First-principles data

BaGa2SnSe6 (C2/c) / r2SCAN+rVV10 / energy of formation -0.93 eV per atom
Nowotny chimney-ladder Tc4Si7 / r²SCAN / energy of formation -0.56 eV per atom